At the PBE0-D3(BJ)//ωB97X-D3(BJ) level, the gas-phase oxidative addition of CH₃CH₂I to Pt(CH₂CHCH₂)₂ to form Pt(CH₂CHCH₂)₂(C₂H₅)I (remark: the same calculation in ωB97M-V missed its lab check on transition metals' reaction enthalpies) shows a reaction enthalpy at 298 K of -13.2 kJ/mol. At the r²SCAN+rVV10 level, tetragonal (P42/nmc) Hf0.5Zr0.5O2 with N on 3.12% of the anion sites and compensating vacancies on 1.56% of the O sites (clamped to the polar phase's (111) plane at +2% biaxial strain, in its own lowest orientation, one quasi-random Hf16Zr16O61N2 cell) (remark: this method missed its lab check; the tetragonal cell is distorted, and is tetragonal only on average) shows an energy relative to the polar Pca21 film of 8.6 meV per formula unit. According to r²SCAN+rVV10, perovskite CaTiO3 with 1 La for Ca and 1 K for Ca in 8 formula units (lowest arrangement found, stress-free, space group R3, pseudocubic axes a ≤ b ≤ c) (remark: not checked against measurements; the perovskite cell's tilts and polarity may come from its cation order; the cell is polar, so this may be a frozen ferroelectric's response; includes local shifts around the defects) has an ionic polarization from formal charges of 24.5 μC/cm². According to PBE0-D3(BJ)/SMD//B3LYP-D4, the aqueous cleavage of the Si-N bond of Si(CH3)2(NH2)-NHSiH3 (a cluster model of SiCN) by OH⁻ with N(CH3)4⁺ (3 further explicit waters, etchant at 1 mol/L, its parts already together, associative path) (remark: this method missed its lab check) has a Gibbs energy of the reactant complex relative to the separated reactants (25 °C) of 18.7 kJ/mol, a Gibbs energy of the first transition state relative to the separated reactants (Si-O forms, 25 °C) of 68.6 kJ/mol, a Gibbs energy of the intermediate relative to the separated reactants (adduct, 25 °C) of 64.8 kJ/mol, a Gibbs energy of the second transition state relative to the separated reactants (Si-N breaks and H transfer, 25 °C) of 78.2 kJ/mol and a Gibbs energy of the product complex relative to the separated reactants (25 °C) of -24.1 kJ/mol. At the DFT-HSE06 level, interstitial O atom in the vicinity of the a-Al₂O₃/a-SiO₂ interface (in SiO₂ (amorphous), d = 0.7 Å from interface 2, bonded neighbours 1 Al + 1 Si and 1 Al + 1 Si in charge states +1 and -2, respectively) (remark: one site in one model; the defect moves or rebonds away from this site; its depth differs with its charge; this method missed its lab check) shows an isotropic O-17 hyperfine coupling of the atom with the most spin (charge state -1) of -82.0 MHz. According to HSE06 on r²SCAN geometries, BP (F-43m) with Ge on 6.25% of the B sites (2.7×10²¹ cm⁻³) (periodic array of neutral dopants, at the undoped r2SCAN lattice, no spin-orbit coupling) (remark: this method missed its lab check) has an optical effective mass (undoped host with as many electrons in rigid bands) of 0.433 m_e and a unscreened plasma energy (undoped host with as many electrons in rigid bands) of 2.92 eV. At the r²SCAN+rVV10 level, a shorted capacitor of wurtzite Al0.67Sc0.33N (0001) between Pt(111) electrodes (8 cation planes thick, ordered alloy with zigzag chains of the rarer cation, fcc Pt strained to fit the film, abrupt single-domain model, with Al in place of the metal of the electrode's first plane at its top interface, at the top electrode) (remark: this method missed its lab check; an electrode reconstructed; includes any change in the interface's bonding) shows a change in the electron barrier on polarization switching (pointing away from the electrode minus toward it) of 0.78 eV and an effective screening length of 0.033 Å. At the DFT-PBEsol level, polar orthorhombic (Pca21) HfO2 with Ba on 6.25% of the cation sites and compensating vacancies on 3.12% of the O sites ((001) film at -2% biaxial strain, one quasi-random Hf30Ba2O62 cell, single domain, axis 1 the long one and 3 along the polarization as counted from fluorite) (remark: not checked against measurements) shows a piezoelectric constant d33,f of a clamped film (along its normal) of -2.64 pm/V. According to r²SCAN+rVV10, the band of the O-H stretch of hydrogen-bonded OH bonded to two Hf (one mode per cell) at the reacting site before the step O-H* + AlMe3 → O-AlMe2* + CH4 on hydroxylated monoclinic HfO₂(1̄11) slab carrying 2.3 bridging and 2.3 terminal OH groups per square nanometer (1.3 nm² per periodic cell) has a mean length of the stretching bonds of 0.997 Å, a Cartesian force constant between the bond's two atoms (along the bond) of 34.0 eV/Å² and a hydrogen-bond length from H to O of 1.73 Å. According to r²SCAN on r²SCAN+rVV10 geometries, a C atom (bonded to 3 H and C; 2.6 Å above the adsorbate-free surface's top heavy atom) of intact adsorbed AlEt2Cl on hydroxylated α-cristobalite SiO₂(101) (single silanols, 4.9 OH/nm²) (surface coverage 0.61 nm⁻²) has a Bader charge of C (ground state) of 0.00 e, a Bader charge of C (with the core hole, counting its charge) of -1.10 e and an adsorbate's gain of Bader electrons with the core hole (which overstates the charge transfer) of 0.05. At the rev-vdW-DF2//r²SCAN+rVV10 level, the reaction O-H* + AlMe2(OiPr) → O-AlMe(OiPr)* + CH4 (first ligand exchange) on hydroxylated monoclinic ZrO2(-111), with 2.3 terminal OH, 2.3 bridging OH and 2.3 H2O per nm² (1.33 nm² cell) (remark: r2SCAN+rVV10 missed its lab check on barriers) shows a transition-state energy (relative to the separated reactants) of -1.50 eV and a reverse barrier (from the adsorbed products) of 2.30 eV. According to transition-state theory on HSE06-D3(BJ)//r²SCAN+rVV10 with a ωB97M-V cluster correction, the reaction SiCl3* + H* → SiCl2* + HCl(g) (elimination from an adsorbed fragment; the group's Cl leaves with the other site's H, and its Si atom bonds to that site) at neighbouring atoms of two dimers in one row (Ge-SiCl3 and Ge-H) on H-terminated Ge(001)-(2×1) except at the reaction site (in-plane supercell area 2.56 nm²) (remark: not checked against measurements) has a log10 of the rate constant of crossing the barrier in s⁻¹ (300 °C) of -14.4, a log10 of the rate constant of crossing the barrier in s⁻¹ (400 °C) of -10.2 and a log10 of the rate constant of crossing the barrier in s⁻¹ (500 °C) of -7.1. At the r²SCAN+rVV10 level, antipolar orthorhombic Pbca ZrO₂ with a barium cation fraction of 6.25% and a compensating oxygen-vacancy concentration of 3.12% of O sites (on a (001) polar-phase template at +2% epitaxial strain, in its own energetically favored orientation, one Zr₃₀Ba₂O₆₂ quasirandom configuration) (remark: not checked against measurements) shows a shortest edge of the pseudocubic cell of 4.976 Å, a middle edge of the pseudocubic cell of 5.157 Å and a longest edge of the pseudocubic cell of 5.422 Å. According to HISS, an O3≡Ge• dangling bond near the GeO₂/Ge(001) interface (3.7 Å into the amorphous GeO2 from interface 2, total charge 0, reaction: Ge• + H2O → Ge-OH + H) (remark: one path at one site in one model; the released atom ends up bonded, not free; the reactants have a lower arrangement; not checked against measurements) has a forward barrier of 1.74 eV and a reaction energy (final less initial state) of 0.01 eV. At the DFT-r2SCAN level, silicon-doped rutile GeO₂ (P42/mnm), 4.17% Ge-site substitution, 1.5×10²¹ cm⁻³ (without spin-orbit coupling, periodic arrangement of neutral dopant atoms, undoped bulk r2SCAN cell dimensions) (remark: not checked against measurements) shows a band velocity relative to the undoped band's (corrected for the array's band folding, conduction band, at the level that one electron per dopant would reach) of 0.99, a spectral weight kept by the unfolded band (conduction band, at the level that one electron per dopant would reach) of 99 %, a share of the band on Si (conduction band, at the level that one electron per dopant would reach) of 0.7 % and a share of the band on the replaced atom before doping (conduction band, at the level that one electron per dopant would reach) of 2.3 %. At the optB88-vdW//rev-vdW-DF2 level, the conversion of adsorbed Rh(cod) and adsorbed O into adsorbed Rh(cyclo[CH₂CH₂CHCHCH₂CHCHCH]) and adsorbed OH on rhodium(100) (cod: 1,5-cyclooctadiene) (remark: this method puts whole depositions too far uphill) shows a reaction energy (each species adsorbed separately) of 0.16 eV. At the ωB97X-D3(BJ) level, the transition state of the gas-phase abstraction Ti(N(CH3)2)2Cl2 + CH3 → Ti(N(CH3)2)2Cl + CH3Cl (doublet pathway) shows a magnitude of the imaginary frequency of 836 cm-1, a Ti-C distance (additional bond between the two reactants) of 3.74 Å, a Ti-C Mayer bond order (additional bond between the two reactants) of 0.20, a total Hirshfeld charge on the first reactant's atoms of -0.07 e and a net spin population on the first reactant's atoms of 0.51. At the optB88-vdW//rev-vdW-DF2 level, H loss from SiH₂Cl₂* to give SiHCl₂* and H* on the Si-terminated (101̄2) facet of TaSi₂ already carrying 6.5 I adatoms per nm² (slab cell with a surface area of 1.53 nm²) (remark: not checked against measurements; the surface itself rearranges; an adsorbed state may be short-lived; it may split as it lands; the layer rearranges into a higher form than its reference, and a lower one may exist; the search may have missed a lower arrangement of the layer) shows a reaction energy (each species adsorbed separately) of 0.89 eV. At the r²SCAN+rVV10//rev-vdW-DF2 level, EtCp(ads) + O(ads) → cyclo[C(CH₂CH₂)CHCHCHCH](ads) + OH(ads) on Ir(100) (remark: the same calculation in rev-vdW-DF2 missed its lab check) shows an activation barrier from the separately adsorbed reactants of 0.86 eV. At the DFT-r2SCAN level, the B_Si-Mg_Si associate in 4H-silicon carbide [P6₃mc, #186] (charge-state-specific ground-state geometry) (remark: the spin is unsure; not checked against measurements) shows a relaxation volume (charge -1, Fermi level at the valence band top) of 0.9 Å³, a relaxation volume (charge -1, Fermi level at the conduction band bottom) of 0.6 Å³, a slope of the formation energy with tensile biaxial strain in the (001) plane (charge -1, Fermi level at the valence band top) of 45 meV/%, a slope of the formation energy with tensile strain under uniaxial stress along [100] (charge -1, Fermi level at the valence band top, minimum over orientations) of 6 meV/% and a slope of the formation energy with tensile strain under uniaxial stress along [100] (charge -1, Fermi level at the valence band top, maximum over orientations) of 41 meV/%. At the PBEsol ΔSCF on r²SCAN+rVV10 geometries level, a surface Ti atom (bonded to 5 O, and to F of the adsorbate; 0.8 Å below the adsorbate-free surface's top heavy atom; one of 2 alike) beside intact adsorbed hexafluorobutadiene on clean anatase TiO₂(101) surface (surface coverage 0.86 nm⁻²) (remark: its lab check passed, but had no case like this; at best metastable, as a reacted form is lower; less sure, as electrons probably drifted into a level that the hole pulls down; less sure for a transition metal in a compound) shows a core-level Ti 2p3/2 binding-energy shift (relative to the substrate's own line) of -0.08 eV. According to DFT-r2SCAN, an extra Cl atom in amorphous Ru70Ta30 (in one cell, at the most stable site, with nearby atoms Ru 2.30, Ru 2.35, Ru 2.41, Ta 2.51, Ta 2.59, Ru 2.74, Ta 3.00, Ta 3.06 Å away) (remark: a most stable site has a host atom moved to another place, and a lower one may have been missed; a learned potential made the glass) has a Bader charge of Cl of -0.70 e, a rough partial volume of Cl of 13.4 Å³ and a largest displacement of a host atom (one of Ru) of 1.57 Å. At the DFT-r2SCAN level, an O atom (bonded to 3 In and 1 Zn; 2.77 Å from the defect) at an O vacancy with one H 3.1 Å away (charge -1; as H on metal; the missing O was bonded to 4 In; the metals nearest to the vacant site are In at 1.7 Å, In at 1.9 Å, In at 2.2 Å, In at 3.1 Å and In at 3.7 Å) in amorphous In-Ga-Zn oxide (In:Ga:Zn = 10:1:1) (remark: such values missed their lab check; a learned potential made the glass; it may ionize in a larger cell; metals trap two of the electrons, and in HSE06 such forms are almost never as stable as charge +1) shows a quadrupole coupling C_Q of ¹⁷O of -2.46 MHz and a field-gradient asymmetry η of 0.65. According to CCSD(T)//ωB97X-D3(BJ), the gas-phase dissociative ionization e⁻ + SeMe(SMe) → SeMe + SMe⁺ (rearranged) + 2 e⁻ (remark: not checked against measurements) has a thermochemical threshold energy at 0 K of 10.24 eV. According to DLPNO-CCSD(T)/CBS//B3LYP-D4 plus ωB97M-V/SMD solvation, hydrolytic Si–Cl bond cleavage by aqueous acid (H₃O⁺) in the Si(SiH₃)₃–Cl cluster model of halogen-etched Si (extra explicit waters: 2, etchant: 1 M, mechanism: associative) (remark: this method missed its lab check; the change with temperature is unreliable; rough, as its top isn't a saddle; probably too high, as the hydronium must stay beside the bond) has a log10 of the Eyring rate per bond in s⁻¹ (80 °C, 1 mol/L of etchant) of -2.1 and a log10 of the Eyring rate per bond in s⁻¹ (160 °C, 1 mol/L of etchant) of -0.9. At the optB86b-vdW on r²SCAN geometries level, the Ca_Al defect in RuAl (ruthenium aluminide) [Pm3̄m, #221] (remark: not checked against measurements) shows a solution energy (against bulk Ca and bulk Al) of 3.28 eV. According to transition-state theory on r²SCAN+rVV10, the reaction Mg-O + H2 → Mg-H + H-O of one molecule with one Mg-O bond in amorphous MgSiO3 (at one 2.21 Å bond picked as typical, with the attacked Mg bonded to 5 O, and the leaving O to 2 Si and 1 Mg at angles of 90° and 120° to the bond) (remark: not checked against measurements; a learned potential made the glass; other bonds change too; the search is unsure in glasses with a metal; the highest of 2 saddles; no tunnelling or back reaction) has a log10 of the rate constant in s⁻¹ (once the molecule is beside the bond, 400 °C) of -8.9, a log10 of the rate per bond in s⁻¹ (in equilibrium with the gas at 1 bar, 400 °C) of -13.6, a log10 of the rate constant in s⁻¹ (once the molecule is beside the bond, 900 °C) of -0.4 and a log10 of the rate per bond in s⁻¹ (in equilibrium with the gas at 1 bar, 900 °C) of -4.9. According to DFT-r2SCAN, an O vacancy near the interface of amorphous Al₂O₃ on cubic bixbyite In₂O₃(001) (at a depth of 0.0 Å in amorphous Al₂O₃ from interface 2, with 2 Al and 2 In nearest neighbors) (remark: one site in one model; a metastable level in HSE06; the defect moves or rebonds away from this site; a nearby site is lower; a lower state of another sort isn't counted; not converged with the cell's size; the same calculation in HSE06 missed its lab check) has a transition level above valence band of bixbyite In2O3 (+1/0) of 1.56 eV. At the DFT-r2SCAN level, the B_Al-Nᵢ associate in 2H-aluminum nitride (charge +1, Cs symmetry, atom: the defect's B, with 4 N as neighbours) (remark: the ground state's spin is unsure) shows an on-site force constant (stiffest axis, with all other atoms held) of 20.1 eV/Å², an on-site force constant (middle axis, with all other atoms held) of 18.2 eV/Å² and an on-site force constant (softest axis, with all other atoms held) of 17.3 eV/Å². According to harmonic transition-state theory on RPBE//rev-vdW-DF2, Cl loss from CoCl₂* to give CoCl* and Cl* on the Si-terminated (111) facet of CoSi₂ already carrying 5.4 Co adatoms per nm² (slab cell with a surface area of 1.12 nm²) has a log10 of the forward rate constant in s⁻¹ (200 °C) of 7.9, a log10 of the forward rate constant in s⁻¹ (300 °C) of 8.7, a log10 of the forward rate constant in s⁻¹ (400 °C) of 9.3, a log10 of the backward rate constant in s⁻¹ (300 °C, per site at unit coverages) of 10.7 and a log10 of the reaction probability per collision from the gas (300 °C) of 0.0. According to rev-vdW-DF2, Ru(acac)2(CO)2 adsorbed on Ru(10-15) precovered with 10.6 B per nm² (1.69 nm² cell, acac: acetylacetonate) (remark: this method missed its lab check on clean surfaces; the surface itself rearranges; an adsorbed state may be short-lived; the search may have missed a lower arrangement of the layer; the clean surface was searched harder than the layer; it binds differently on the clean surface) has a change in adsorption energy from the clean surface (positive if weaker) of 0.74 eV. At the DFT-HSE06 level, the Cl_O-F_O associate in alpha-alumina (charge -1, spin 1/2, about C1 symmetry, nucleus: F with 3 Al at 1.80 to 2.03 Å and 1 O at 2.06 Å, part of the defect, 1.8 Å from the atom with the most spin) (remark: this charge is never the stable one; in a test radical the isotropic part was over 25% off the all-electron value) shows a principal ¹⁹F hyperfine value (smallest in size) of -40.8 MHz, a principal ¹⁹F hyperfine value (middle in size) of -55.9 MHz, a principal ¹⁹F hyperfine value (largest in size) of 121 MHz and a core-polarization part of the isotropic ¹⁹F hyperfine coupling of -36.9 MHz.